DFT results

formula  symmetry  system  method  result
Fe₅Co  Amm2, #38  under uniaxial strain of +0.8% in the [100] direction  PBEsol+DMFT  largest persistent d-electron local moment in the paramagnet 0.526 μ_B; highest instantaneous on-site magnetic moment of the d electrons 1.917 μ_B; m*/m_band 1.618
SnPd₃  P6₃/mmc, #194  -  PBEsol+DMFT  largest persistent d-electron local moment in the paramagnet 0.008 μ_B; highest instantaneous on-site magnetic moment of the d electrons 0.676 μ_B; m*/m_band 1.029
ZnRh₂Nb  I4/mmm, #139  sheared by +5.4% between the [001] and [110] axes  PBEsol+DMFT  largest persistent d-electron local moment in the paramagnet 0.031 μ_B; highest instantaneous on-site magnetic moment of the d electrons 1.702 μ_B; m*/m_band 1.109
cubic CoGe  -  -  PBEsol+DMFT  largest persistent d-electron local moment in the paramagnet 0.124 μ_B; highest instantaneous on-site magnetic moment of the d electrons 1.360 μ_B; m*/m_band 1.372
V6CuTeSe  P-6  -  PBEsol+DMFT  largest persistent d-electron local moment in the paramagnet 0.368 μ_B; highest instantaneous on-site magnetic moment of the d electrons 1.982 μ_B; m*/m_band 1.424
CuCoIrW  F4̄3m, #216  pressure: 4 GPa  PBEsol+DMFT  largest persistent d-electron local moment in the paramagnet 0.641 μ_B; highest instantaneous on-site magnetic moment of the d electrons 1.531 μ_B; m*/m_band 1.734
Ru₂SrBaO₆  P6₃/mmc, #194  pressure: 6 GPa  PBEsol+DMFT  largest persistent d-electron local moment in the paramagnet 0.651 μ_B; highest instantaneous on-site magnetic moment of the d electrons 1.637 μ_B; m*/m_band 1.744
Al₂NiCo₂  R3m, #160  -  PBEsol+DMFT  largest persistent d-electron local moment in the paramagnet 0.736 μ_B; highest instantaneous on-site magnetic moment of the d electrons 1.519 μ_B; m*/m_band 2.175
Co₂C  P3̄1m, #162  -  PBEsol+DMFT  largest persistent d-electron local moment in the paramagnet 0.254 μ_B; highest instantaneous on-site magnetic moment of the d electrons 1.456 μ_B; m*/m_band 1.593
C₁₄H₂₂CuN₄  P1̄, #2  pressure: 1 GPa  PBEsol+DMFT  largest persistent d-electron local moment in the paramagnet 0.561 μ_B; highest instantaneous on-site magnetic moment of the d electrons 0.789 μ_B
PdCuAsO  P4/nmm  +1.5% biaxial strain in the (001) plane  PBEsol+DMFT  largest persistent d-electron local moment in the paramagnet 0.399 μ_B; highest instantaneous on-site magnetic moment of the d electrons 0.858 μ_B; m*/m_band 1.851
MoPt2Se5Te  Cm  -  PBEsol+DMFT  largest persistent d-electron local moment in the paramagnet 0.095 μ_B; highest instantaneous on-site magnetic moment of the d electrons 1.773 μ_B